Task: estimate the r2SCAN on HSE06 geometries result for aluminum-site titanium (Ti_Al) in wurtzite AlN [P63mc, no. 186] (charge 0, spin 1/2, about Cs symmetry, nucleus: Ti with 4 N at 1.96 to 2.06 Å, part of the defect and with the most spin) (remark: transition-metal guests' couplings missed their lab check; the orbital term is left out, and may be large; in a test radical the isotropic part was over 25% off the all-electron value).
Answer: axial ⁴⁷Ti hyperfine coupling b (A∥ = a + 2b) 14.6 MHz

Q: What does HSE06 give for Ti on Mg's site next to a vacancy of O in MgO [Fm-3m] (charge +1, spin 1/2, about C2v symmetry, nucleus: Ti with 5 O at 2.01 to 2.13 Å, part of the defect and with the most spin) (remark: transition-metal guests' couplings missed their lab check; the orbital term is left out, and may be large)?
A: The axial ⁴⁷Ti hyperfine coupling b (A∥ = a + 2b) is 16.8 MHz.